{"formula": "Si dangling bond (backed by two O and one Si) with added CH3 near the interface of SiO2 on Si(001) (model 2)", "case": "0.9 Å into the a-SiO2 from interface 1", "xc": "HISS", "remark": "one site in one model; shallow levels aren't counted; a lower structure may be missing; its depth differs with its charge", "stable charge state throughout the Si band gap [e]": 0.00}
{"formula": "an O vacancy near the interface of HfO2/SiO2 on Si(001) (model 2)", "case": "2.6 Å into the amorphous SiO2 from interface 1, the upper (001) face of Si against SiO2", "xc": "HSE", "remark": "one site in one model; shallow levels aren't counted", "stable charge state throughout the Si band gap [e]": 0.00}
{"formula": "O vacancy near the interface of Hf0.5Zr0.5O2/SiO2 on Si(001)", "case": "3.6 Å into the amorphous Hf0.5Zr0.5O2 from interface 2, the first interface of SiO2 with Hf0.5Zr0.5O2, at a site bonded to 1 Hf + 3 Zr", "xc": "r²SCAN", "remark": "one site in one model; shallow levels aren't counted; the defect moves or rebonds away from this site; a lower structure may be missing", "stable charge state throughout the Si band gap [e]": 2}
{"formula": "an N dangling bond (backed by two Si) with S in place of the N near the interface of Si2N2O on Si(001)", "case": "0.4 Å into the amorphous Si2N2O from interface 1", "xc": "TASK", "remark": "one site in one model; shallow levels aren't counted", "stable charge state throughout the Si band gap [e]": 0.00}